First-principles data

formula & case & method & remark & result \\
\hline
atomic N adsorbed on 4H-SiC(000-1), with one H on each top C atom & θ = 1.02 nm⁻² & rev-vdW-DF2//r2SCAN+rVV10 & not checked against measurements; a bond of the surface opens & E$_{ads}$ (negative for stable adsorption) -2.37 eV; E$_{ad}$ referenced to 0.5 N$_2$ 2.78 eV \\
hexafluoroacetylacetone (enol) adsorbed on bare TiN(111), ending in Ti & undissociated, 1.08 molecules/nm² & r2SCAN+rVV10 & this method missed its lab check; the slab's magnetism is unchecked; the slab's magnetism is probably much exaggerated; at best metastable, as a reacted form is lower in r2SCAN+rVV10 & E$_{ads}$ (negative for stable adsorption) -5.24 eV \\
SiCl$_4$/Si-terminated Mo$_3$Si(110) with an C precoverage of 8.9 nm⁻² & slab area 1.35 × 10⁻¹⁴ cm² per cell & RPBE//rev-vdW-DF2 & the same calculation in rev-vdW-DF2 missed its lab check on clean surfaces; the surface itself rearranges; may include a further rebuilding of the surface & adsorption energy (negative values indicate binding) 0.27 eV; ΔΔE_ads vs. clean surface (positive = weaker binding) -0.03 eV \\
MeOH adsorbed on Si(111), with one OH on each top Si atom & undissociated, 0.87 molecules/nm² & rev-vdW-DF2//r2SCAN+rVV10 & not checked against measurements; an idealized termination & E$_{ads}$ (negative for stable adsorption) -0.79 eV \\
atomic Cl on mixed-terminated (Al/Rh) RhAl(110) precovered with 7.9 CH species per nm² & slab area 1.01 × 10⁻¹⁴ cm² per cell & optB88-vdW//rev-vdW-DF2 & the same calculation in rev-vdW-DF2 missed its lab check on clean surfaces; the surface itself rearranges; the search may have missed a lower arrangement of the layer & adsorption energy (negative values indicate binding) -3.70 eV; ΔΔE_ads vs. clean surface (positive = weaker binding) -0.20 eV \\
SiHCl3 adsorbed on Co/Si-terminated CoSi(100) precovered with 20.5 Co per nm² & 1.17 nm² cell & optB88-vdW//rev-vdW-DF2 & the same calculation in rev-vdW-DF2 missed its lab check on clean surfaces; it may split as it lands & adsorption energy (negative values indicate binding) -0.73 eV \\
Al(C2H5)3 adsorbed on Al/Co-terminated CoAl(110) precovered with 2.2 CH2CHCH2 per nm² & 0.91 nm² cell & rev-vdW-DF2 & this method missed its lab check on clean surfaces; an adsorbed state may be short-lived & adsorption energy (negative values indicate binding) -1.10 eV; ΔΔE_ads vs. clean surface (positive = weaker binding) 0.59 eV \\
CoCp2 adsorbed on bare rutile TiO2(110) & coverage 0.87 per nm², intact & rev-vdW-DF2//r2SCAN+rVV10 & not checked against measurements; the gap nearly closes, so it's sensitive to the cell and method; depends on the slab's thickness & E$_{ads}$ (negative for stable adsorption) -1.48 eV \\
BCl$_3$ on alpha-cristobalite SiO$_2$(101) bearing 4.9 surface NH$_2$ groups per nm² & undissociated, 0.61 molecules/nm² & HSE06-D3//r2SCAN+rVV10 & not checked against measurements; the surface is metastable, as it has a lower form & E$_{ads}$ (negative for stable adsorption) -1.73 eV \\
ZrCl$_4$ on the pristine TiO$_2$-terminated (001) surface of tetragonal SrTiO$_3$ & undissociated, 0.83 molecules/nm² & rev-vdW-DF2//r2SCAN+rVV10 & not checked against measurements; the real surface's reconstruction is left out & E$_{ads}$ (negative for stable adsorption) -4.74 eV \\
CH$_4$ on H-terminated Ge(110), all top-layer Ge dangling bonds capped by H & undissociated, 0.74 molecules/nm² & RPBE-D3//r2SCAN+rVV10 & not checked against measurements & E$_{ads}$ (negative for stable adsorption) -0.11 eV \\
CH3OH adsorbed on Ir(111) precovered with 7.8 CO per nm² & 1.03 nm² cell & rev-vdW-DF2 & this method missed its lab check on clean surfaces; the layer rearranges into a higher form than its reference, and a lower one may exist & adsorption energy (negative values indicate binding) -0.41 eV; ΔΔE_ads vs. clean surface (positive = weaker binding) 0.30 eV \\
RuCl2(CO)3 adsorbed on Ru(0001) precovered with 15.7 Zn per nm² & 1.02 nm² cell & rev-vdW-DF2 & this method missed its lab check on clean surfaces; it may split as it lands & adsorption energy (negative values indicate binding) -2.19 eV \\
SiH$_3$Cl* on ScSi(010) (Sc/Si termination, cell with c < a < b) & - & r2SCAN+rVV10//rev-vdW-DF2 & the same calculation in rev-vdW-DF2 missed its lab check; some starts fell apart, so it may be short-lived & adsorption energy (negative values indicate binding) -1.30 eV; formation energy taking SiH$_4$(g), HCl(g) and H$_2$(g) as reference states -2.09 eV \\
NH$_2$ on Pt(111) bearing a (2×2) quarter layer of O at fcc sites & undissociated, 0.94 molecules/nm² & vdW-DF2 & not checked against measurements & E$_{ads}$ (negative for stable adsorption) -2.03 eV \\
Rh(acac)(cod) adsorbed on Rh(111) precovered with 11.4 Al per nm² & 1.57 nm² cell, acac: acetylacetonate, cod: 1,5-cyclooctadiene & r2SCAN+rVV10//rev-vdW-DF2 & the same calculation in rev-vdW-DF2 missed its lab check on clean surfaces; a bond is so stretched that an adsorbate may be little more than its pieces; the layer has a lower arrangement that the search missed; the search may have missed a lower arrangement of the layer; the slab's lower magnetic state isn't used & adsorption energy (negative values indicate binding) -4.54 eV \\